AlLa4 (C2/m, #12) was studied in r2SCAN meta-GGA (remark: metallic, and in good metals electrons carry most of the heat), where its K/μ equals 1.78, its longitudinal sound velocity v_L equals 2.87 km/s, its transverse wave speed c_T equals 1.63 km/s, its average sound velocity equals 1.81 km/s, its Debye temperature θ_D equals 168 K and its κ_ph,min equals 0.33 W/m·K.
Within r2SCAN meta-GGA, SnB5O7F3 (Cmc21, #36) is found to have a K/μ of 1.57, a longitudinal sound velocity v_L of 4.83 km/s, a transverse wave speed c_T of 2.83 km/s, an average sound velocity of 3.14 km/s, a Debye temperature θ_D of 421 K and a κ_ph,min of 1.2 W/m·K.
Within r2SCAN meta-GGA, Ir2Y6O (P21/c, #14) (remark: metallic, and in good metals electrons carry most of the heat) is found to have a K/μ of 2.67, a longitudinal sound velocity v_L of 3.96 km/s, a transverse wave speed c_T of 1.98 km/s, an average sound velocity of 2.22 km/s, a Debye temperature θ_D of 230 K and a κ_ph,min of 0.54 W/m·K.
Sc2SrSi3O10 (P21/m, #11) was studied in r2SCAN meta-GGA, where its K/μ equals 2.01, its longitudinal sound velocity v_L equals 7.32 km/s, its transverse wave speed c_T equals 4.00 km/s, its average sound velocity equals 4.46 km/s, its Debye temperature θ_D equals 579 K and its κ_ph,min equals 1.6 W/m·K.
Within r2SCAN meta-GGA, ZnNiSc3 (Cmcm, #63) (remark: metallic, and in good metals electrons carry most of the heat) is found to have a K/μ of 2.00, a longitudinal sound velocity v_L of 5.44 km/s, a transverse wave speed c_T of 2.98 km/s, an average sound velocity of 3.32 km/s, a Debye temperature θ_D of 373 K and a κ_ph,min of 0.90 W/m·K.
Within r2SCAN meta-GGA, VRh5Al4 (P4/mmm) (remark: metallic, and in good metals electrons carry most of the heat) is found to have a K/μ of 2.09, a longitudinal sound velocity v_L of 6.44 km/s, a transverse wave speed c_T of 3.48 km/s, an average sound velocity of 3.89 km/s, a Debye temperature θ_D of 488 K and a κ_ph,min of 1.3 W/m·K.
Sr2GeTe2S2 (P21/m) was studied in r²SCAN+rVV10, where its K/μ equals 1.79, its longitudinal sound velocity v_L equals 3.66 km/s, its transverse wave speed c_T equals 2.07 km/s, its average sound velocity equals 2.31 km/s, its Debye temperature θ_D equals 224 K and its κ_ph,min equals 0.46 W/m·K.
Within r2SCAN meta-GGA, Ni3Hf3As4 (I-43d, #220) is found to have a K/μ of 2.08, a longitudinal sound velocity v_L of 4.91 km/s, a transverse wave speed c_T of 2.66 km/s, an average sound velocity of 2.97 km/s, a Debye temperature θ_D of 352 K and a κ_ph,min of 0.90 W/m·K.
Within r2SCAN meta-GGA, Zn3Fe2Zr3 (P-62m, #189) (remark: metallic, and in good metals electrons carry most of the heat) is found to have a K/μ of 2.17, a longitudinal sound velocity v_L of 4.93 km/s, a transverse wave speed c_T of 2.64 km/s, an average sound velocity of 2.94 km/s, a Debye temperature θ_D of 340 K and a κ_ph,min of 0.86 W/m·K.
Within r2SCAN meta-GGA, Ti4C2O (C2/m, #12) (remark: metallic, and in good metals electrons carry most of the heat) is found to have a K/μ of 1.60, a longitudinal sound velocity v_L of 8.53 km/s, a transverse wave speed c_T of 4.98 km/s, an average sound velocity of 5.52 km/s, a Debye temperature θ_D of 732 K and a κ_ph,min of 2.0 W/m·K.
YZrTe4 (P2/m) was studied in r²SCAN+rVV10 (remark: metallic, and in good metals electrons carry most of the heat), where its K/μ equals 2.19, its longitudinal sound velocity v_L equals 2.77 km/s, its transverse wave speed c_T equals 1.48 km/s, its average sound velocity equals 1.65 km/s, its Debye temperature θ_D equals 154 K and its κ_ph,min equals 0.31 W/m·K.
Within r²SCAN+U, Co4LuBaO7 (Pna21, #33) is found to have a K/μ of 3.01, a longitudinal sound velocity v_L of 5.40 km/s, a transverse wave speed c_T of 2.59 km/s, an average sound velocity of 2.91 km/s, a Debye temperature θ_D of 365 K and a κ_ph,min of 1.0 W/m·K.
Ga2NiCoY (I-4m2, #119) was studied in r2SCAN meta-GGA (remark: metallic, and in good metals electrons carry most of the heat), where its K/μ equals 2.48, its longitudinal sound velocity v_L equals 4.88 km/s, its transverse wave speed c_T equals 2.50 km/s, its average sound velocity equals 2.80 km/s, its Debye temperature θ_D equals 329 K and its κ_ph,min equals 0.86 W/m·K.
Within r2SCAN meta-GGA, Sn5La8Te (I-4, #82) (remark: metallic, and in good metals electrons carry most of the heat) is found to have a K/μ of 1.93, a longitudinal sound velocity v_L of 3.62 km/s, a transverse wave speed c_T of 2.00 km/s, an average sound velocity of 2.23 km/s, a Debye temperature θ_D of 205 K and a κ_ph,min of 0.41 W/m·K.
Within r²SCAN+rVV10, MnNbSe4 (C2/m) (remark: metallic, and in good metals electrons carry most of the heat) is found to have a K/μ of 1.69, a longitudinal sound velocity v_L of 3.33 km/s, a transverse wave speed c_T of 1.92 km/s, an average sound velocity of 2.13 km/s, a Debye temperature θ_D of 225 K and a κ_ph,min of 0.50 W/m·K.
Within r2SCAN meta-GGA, InRh4Sr2As3 (P-4m2, #115) (remark: metallic, and in good metals electrons carry most of the heat) is found to have a K/μ of 2.65, a longitudinal sound velocity v_L of 4.68 km/s, a transverse wave speed c_T of 2.34 km/s, an average sound velocity of 2.63 km/s, a Debye temperature θ_D of 292 K and a κ_ph,min of 0.72 W/m·K.
GaZnZrMg (Pmmm, #47) was studied in r2SCAN meta-GGA (remark: metallic, and in good metals electrons carry most of the heat), where its K/μ equals 1.45, its longitudinal sound velocity v_L equals 5.48 km/s, its transverse wave speed c_T equals 3.29 km/s, its average sound velocity equals 3.64 km/s, its Debye temperature θ_D equals 415 K and its κ_ph,min equals 0.99 W/m·K.
C7H17Br2MnNO4 (P21, #4) was studied in r²SCAN+rVV10, where its K/μ equals 2.29, its longitudinal sound velocity v_L equals 3.32 km/s, its transverse wave speed c_T equals 1.75 km/s, its average sound velocity equals 1.95 km/s, its Debye temperature θ_D equals 273 K and its κ_ph,min equals 0.83 W/m·K.
C6H16ClN (P31c, #159) was studied in r²SCAN+rVV10, where its K/μ equals 3.65, its longitudinal sound velocity v_L equals 3.90 km/s, its transverse wave speed c_T equals 1.75 km/s, its average sound velocity equals 1.97 km/s, its Debye temperature θ_D equals 290 K and its κ_ph,min equals 1.0 W/m·K.
GaZnY2 (Fm-3m, #225) was studied in r2SCAN meta-GGA (remark: metallic, and in good metals electrons carry most of the heat), where its K/μ equals 1.56, its longitudinal sound velocity v_L equals 4.73 km/s, its transverse wave speed c_T equals 2.78 km/s, its average sound velocity equals 3.08 km/s, its Debye temperature θ_D equals 324 K and its κ_ph,min equals 0.72 W/m·K.
GaRh3Mg2 (P4/mmm, #123) was studied in r2SCAN meta-GGA (remark: metallic, and in good metals electrons carry most of the heat), where its K/μ equals 1.86, its longitudinal sound velocity v_L equals 5.58 km/s, its transverse wave speed c_T equals 3.12 km/s, its average sound velocity equals 3.48 km/s, its Debye temperature θ_D equals 427 K and its κ_ph,min equals 1.1 W/m·K.
Within r²SCAN+U, NiPtTeO6 (P42nm) is found to have a K/μ of 2.62, a longitudinal sound velocity v_L of 6.28 km/s, a transverse wave speed c_T of 3.16 km/s, an average sound velocity of 3.54 km/s, a Debye temperature θ_D of 476 K and a κ_ph,min of 1.4 W/m·K.
ZnRh6P4 (P-6m2, #187) was studied in r2SCAN meta-GGA (remark: metallic, and in good metals electrons carry most of the heat), where its K/μ equals 3.31, its longitudinal sound velocity v_L equals 5.88 km/s, its transverse wave speed c_T equals 2.73 km/s, its average sound velocity equals 3.07 km/s, its Debye temperature θ_D equals 383 K and its κ_ph,min equals 1.1 W/m·K.
Ga9Ir2La (P6/mmm, #191) was studied in r2SCAN meta-GGA (remark: metallic, and in good metals electrons carry most of the heat), where its K/μ equals 3.39, its longitudinal sound velocity v_L equals 3.98 km/s, its transverse wave speed c_T equals 1.83 km/s, its average sound velocity equals 2.06 km/s, its Debye temperature θ_D equals 232 K and its κ_ph,min equals 0.61 W/m·K.